At the DFT (PBE) level, PdCo$_{2}$NiO$_{4}$ (P2/m, monoclinic) ((100)-plane biaxial strain: -2.25%) shows a calculated band gap of 0.00 eV. At the DFT (PBEsol) level, ZnCuO2 (P4/mmm) shows a calculated band gap of 0.00 eV.